non-crystalline TiO2 with 4.1 surface OH groups per square nanometer, TiCl4 adsorbed on a full inhibitor layer of butanethiol (bound by BuSH + OH* → C4H9S* + H2O; 2.7 per nm²), simulation cell cross-section 1.46 nm² by r²SCAN+rVV10 (remark: one patch of a glass that a learned potential made) → shortest titanium–sulfur distance, from the molecule to an inhibitor 2.63 Å, closest approach of the molecule's Cl to any surface Ti atom 2.52 Å, closest approach of the molecule's Ti to any surface O atom 2.07 Å, h(Ti) of the precursor above the uppermost heavy atom of the unperturbed layer -2.9 Å, q_Bader of the adsorbed molecule -0.16 e